crystal	system	theory	remark	height-matched single-line IR intensity gained per simulation cell [km/mol]
H-saturated Si(100)-2×1 (two H per dimer, one on each Si)	gain peak (mostly the antisymmetric C-H stretch of CH3 bonded to Al) in the infrared difference spectrum (after less before, reacting groups only, field normal to the surface, 20 cm-1 line width) of the step Si-H* + AlMe3 → Si-AlMe2* + CH4, 1.2 nm² per periodic cell	r2SCAN+rVV10	not checked against measurements; this method's intensities are noisy on Si and Ge, and weak ones by twofold or more; the product may have lower forms	18